| Formula | System | Method | net Bader charge of the adsorbate [e] | Change in work function due to adsorption [eV] | Wavenumber of the stiffest harmonic adsorbate mode [cm-1] |
|---|---|---|---|---|---|
| OH on the (111) surface of iridium precovered with 7.8 CH species per nm² | 1.03 nm² cell | rev-vdW-DF2 | -0.44 | 0.12 | 3623 |